Computed values

IrO2 in Pa-3 by r2SCAN -> shear modulus 159 GPa, Young's modulus 409 GPa
Ta16C8SbAs7 in P-6m2 by PBEsol -> shear modulus 131 GPa, Young's modulus 330 GPa
Nb4SnC3 in P63/mmc by r2SCAN -> shear modulus 112 GPa, Young's modulus 288 GPa
rhombohedral MoMn7Li16Te8O48 in R3, rhombohedral by r2SCAN+U -> shear modulus 113 GPa, Young's modulus 271 GPa
orthorhombic NiErGeSi2 in Cmmm, orthorhombic by r2SCAN -> shear modulus 81 GPa, Young's modulus 199 GPa
Zr2GaSb3 in P-4m2 by PBEsol -> shear modulus 71 GPa, Young's modulus 172 GPa
Ti4C3 in Cmmm by r2SCAN -> shear modulus 148 GPa, Young's modulus 359 GPa
cubic ZnGd in Pm-3m, cubic by r2SCAN -> shear modulus 32 GPa, Young's modulus 82 GPa
orthorhombic Y2LaTe4 in Cmcm, orthorhombic by r2SCAN+rVV10 -> shear modulus 23 GPa, Young's modulus 59 GPa
orthorhombic trinickel boride in Pnma, orthorhombic by r2SCAN+rVV10 -> shear modulus 92 GPa, Young's modulus 248 GPa
BaCuZn2 in Cmcm by r2SCAN -> shear modulus 19 GPa, Young's modulus 49 GPa
CIPS (copper indium phosphorus sulfide) by r2SCAN -> shear modulus 16 GPa, Young's modulus 40 GPa
Sc6As2S in C2/m by r2SCAN+rVV10 -> shear modulus 54 GPa, Young's modulus 133 GPa
monoclinic InBiSe2 in C2/m, monoclinic by r2SCAN+rVV10 -> shear modulus 12 GPa, Young's modulus 33 GPa
orthorhombic TcScGe2 in Immm, orthorhombic by r2SCAN -> shear modulus 89 GPa, Young's modulus 222 GPa
Sc5C in C2/m by r2SCAN -> shear modulus 39 GPa, Young's modulus 99 GPa
Gd2O2Se in P-3m1 by r2SCAN -> shear modulus 63 GPa, Young's modulus 159 GPa
tetragonal Cd4HgS5 in I-4, tetragonal by r2SCAN+rVV10 -> shear modulus 15 GPa, Young's modulus 43 GPa
hexagonal palladium monoselenide in P6_3/mmc, hexagonal by r2SCAN+rVV10 -> shear modulus 8 GPa, Young's modulus 25 GPa
monoclinic Mo15N16 in Cm, monoclinic by r2SCAN -> shear modulus 191 GPa, Young's modulus 478 GPa
4H-strontium manganese trioxide in P6_3/mmc, hexagonal by r2SCAN+U -> shear modulus 82 GPa, Young's modulus 205 GPa
triclinic WV7Sc8O32 in P1, triclinic by r2SCAN -> shear modulus 46 GPa, Young's modulus 125 GPa
tetragonal Zn2Pd2Sr in I4/mmm, tetragonal by r2SCAN -> shear modulus 22 GPa, Young's modulus 61 GPa
trigonal AlInAu2O4 in P-3m1, trigonal by r2SCAN -> shear modulus 48 GPa, Young's modulus 130 GPa